Computed values

| crystal | space group | functional | remark | result |
|---|---|---|---|---|
| C14 Laves phase TiCr2 | - | optB88-vdW | - | Ti spin moment 0.00 Bohr magnetons; Cr spin moment 0.00 Bohr magnetons |
| tetragonal Na2Ti2Sb2O | I4/mmm | r²SCANh | - | Ti spin moment 0.65 Bohr magnetons |
| Magnéli phase tetratitanium heptoxide | - | r²SCAN+rVV10 | - | Ti spin moment 0.36 Bohr magnetons |
| A15 Ti3Ir | Pm-3n | rev-vdW-DF2 | - | Ti spin moment 0.00 Bohr magnetons |
| TiNiSb | F-43m | r²SCAN0 | - | Ti spin moment 0.88 Bohr magnetons |
| tetragonal TiAu2 | I4/mmm | OFR2 | - | Ti spin moment 0.52 Bohr magnetons |
| α-TiPt | - | r²SCAN+rVV10 | - | Ti spin moment 0.32 Bohr magnetons |
| spinel LiTi2O4 | Fd-3m | RPBE | - | Ti spin moment 0.00 Bohr magnetons |
| half-Heusler titanium cobalt antimonide | - | MS2 | - | Ti spin moment 0.00 Bohr magnetons; Co spin moment 0.00 Bohr magnetons |
| Heusler Pd2TiIn | - | DFT (r2SCAN) | - | Ti spin moment 0.00 Bohr magnetons |
| B19 TiPd | Pmma | revTPSS | - | Ti spin moment 0.00 Bohr magnetons |
| orthorhombic titanium(III) oxychloride | Pmmn | revTPSS | it relaxed far from the starting structure | Ti spin moment 0.00 Bohr magnetons |